[rev-vdW-DF2//r²SCAN+rVV10] clean AlSb(110), reaction Ga(C2H5)3(g) → Ga(C2H5)2* + C2H5* (dissociative adsorption; Ga(C2H5)2 goes to the Sb atom and C2H5 to the Al atom) at two bonded surface atoms (bare Al and bare Sb), 1.61 nm² cell (remark: r2SCAN+rVV10 missed its lab check on barriers): activation barrier relative to the adsorbed state = 0.01 eV, energy of the transition state above the separated reactants = -1.01 eV, ΔE‡_rev = 0.52 eV, overall kinetic barrier (largest cumulative energy climb between any state and a later one) = 0.01 eV
[RPBE] undercoordinated In with one dangling bond, two bonds to P and one to O near the interface of Al2O3-capped, In-terminated InP(001), 0.4 Å into the InP from interface 2, the lower cation-terminated (001) face of InP against Al2O3, total charge 0, reaction: In-H + H′2 → In-H′ + HH′ (remark: one path at one site in one model; not checked against measurements): forward barrier height = 0.64 eV